Formula	Symmetry	Functional	Theoretical band gap [eV]
InGeTe3	P-31m	HSE06+D3	0.67